Formula  Symmetry  Case  Theory  Remark  Result  measured
Hf1 Ni3 P2  C2/m  -  DFT-r2SCAN  -  heat of formation -0.85 eV/atom  -
half-Heusler MgPdSb(110) surface  -  -  RPA, on RPBE's structures  -  adsorption energy ΔE_ads of H at the random-phase approximation (RPA) level 0.01 eV; RPA adsorption energy of CO -0.58 eV; ΔE_H* − ΔE_CO* at the RPA level 0.59 eV  -
Co1 Mn1 O8 P2  P2₁/m  -  r2SCAN+U  -  largest local moment 3.27 Bohr magnetons; volume magnetization μ_0M 0.00 T  -
P6 Sn2 Sr5  Pbam  -  DFT-r2SCAN  -  volume 27.1 Å³/atom  -
Hf2Al4C5  R-3m  temperature: 1600  PET-MAD, by classical dynamics  -  mean CLTE, 300 K to 1600 K (MD, universal potential) 9.4 ×10⁻⁶ K⁻¹  -
ZnSiN₂ (zinc silicon nitride)  Pmc2₁  -  DFT-HSE06  -  heat of formation -0.82 eV/atom  -
As3 Y4  R3̄m  -  r2SCAN+rVV10  -  magnetic moment 0.00 μB/atom  -
Cd1 In1 P1 Se1  R3m  -  r2SCAN+rVV10  -  magnetic moment 0.00 μB/atom  -
MgIn2GeN4  I-42m  -  DFT-HSE06  -  calculated energy band gap 1.95 eV  -
Cu1 Li2 Zn2(011̄8) surface  R3̄m  -  DFT-r2SCAN  -  work function Φ 3.56 eV  -
Y2HgO4  C2/m  -  DFT-HSE06  -  calculated minimum direct band gap 3.96 eV; calculated electronic band gap E_g with SOC included 3.85 eV; mass per unit volume 7.09 g/cm3; energy above the convex hull of competing phases -5 meV per atom  -
KS₂O₃ (potassium tetrathionate)  Cc  -  G0W0 with the Bethe-Salpeter equation (from r2SCAN)  -  calculated optical bandgap at the G0W0/BSE level 4.27 eV; lowest direct exciton energy (G0W0+BSE) 4.30 eV; calculated E_b of the optical-gap exciton 2.28 eV  -
Ag2 Ca1 Te2  P3̄m1  -  G0W0@r2SCAN (with r2SCAN's spin-orbit coupling added)  -  calculated min. direct gap (G0W0, incl. SOC) 1.78 eV; calculated offset of the smallest direct gap above the band gap in G0W0 with SOC 0.00 eV  -
Ga1 S1 Tl1(101̄0) surface  P31m  -  RPBE  on (10−10), next to Ga  RPBE activation energy for CO₂ dissociation from the gas phase 1.52 eV; RPBE transition-state energy for CO₂ dissociation 1.52 eV  -
Cr7 Mn16 O32 Pt1  P1̄  -  DFT-HSE06  -  heat of formation -2.03 eV/atom  -
Ca2ZrO4  Pbca  (010) surface  DFT-r2SCAN  -  surface energy per unit area 1.14 J/m2  -
Ca1 Cu1 Mg3(001) surface  Pnma  -  DFT-r2SCAN  -  work function Φ 2.77 eV  -
Pb1 Pd4 Sb3  Imm2  -  DFT-r2SCAN  -  heat of formation -0.42 eV/atom  -
La2HfO5  Pnma  -  DFT-HSE06  -  calculated minimum direct band gap 5.32 eV; calculated electronic band gap E_g with SOC included 5.31 eV; mass per unit volume 7.19 g/cm3; energy above the convex hull of competing phases 27 meV per atom  -
Gd6 Ni1 Te2  P6̄2m  -  DFT-r2SCAN  -  volume 27.5 Å³/atom  -
N3 Sc1 Zr2(101̄2) surface  P3̄m1  -  DFT-r2SCAN  -  work function Φ 2.02 eV  -
Ba1 Hf1 N2  P4/nmm  -  G0W0@r2SCAN (with r2SCAN's spin-orbit coupling added)  -  calculated min. direct gap (G0W0, incl. SOC) 2.43 eV; calculated offset of the smallest direct gap above the band gap in G0W0 with SOC 0.00 eV  -
Ba1 Mg1 O6 Sr1 W1  F4̄3m  -  DFT-HSE06  -  calculated minimum direct band gap 4.48 eV; calculated electronic band gap E_g with SOC included 4.39 eV; mass per unit volume 6.84 g/cm3; energy above the convex hull of competing phases 10 meV per atom  -
La2 Mn2 N1 Si2  C2/m  -  DFT-r2SCAN  -  formation energy of the most stable exchange antisite pair 2.18 eV  -
Y16C7SbS8  P-1  -  DFT-HSE06  -  calculated energy band gap 0.00 eV  -
Ti7O13  P-1  -  DFT-r2SCAN  -  B_0 201 GPa  -
Hf1 N2 V1  P6₃/mmc  -  DFT-r2SCAN  the magnetic order is undecided  magnetic moment 0.00 μB/atom  -
BaTi₂O₅ (barium dititanate)  Cmce  -  DFT-r2SCAN  -  mass per unit volume 4.93 g/cm3; energy above the convex hull of competing phases 54 meV per atom; cohesive energy per atom 6.54 eV/atom  BaTi2O5 (monoclinic, C2): density = 5.2 g/cm³ (single crystal)
Mo3Rh4  P21/m  -  DFT-r2SCAN  -  G 148 GPa; Young modulus 379 GPa  -
Co5 Ga4 Mn1  P4/mmm  -  DFT-r2SCAN  -  mass per unit volume 8.93 g/cm3; energy above the convex hull of competing phases 13 meV per atom; cohesive energy per atom 4.00 eV/atom; electronic DOS g(E_F) 0.35 per eV per atom  -
F4 Mn1 Sn1(001) surface  P1̄  -  r2SCAN+U  -  surface energy per unit area 0.17 J/m2  -
Be2 Mg1 Se3  Cc  -  r2SCAN+U, scaled to measurement  -  Mn²⁺ emission energy (r2SCAN+U) 2.15 eV  -